DFT results

alpha-silicon nitride, interstitial O by HSE => distance from the O atom to its nearest neighbour, N (charge +1) 1.36 Å, distance from the O atom to its nearest neighbour, N (charge 0) 1.46 Å, distance from the O atom to its nearest neighbour, Si (charge -2) 1.72 Å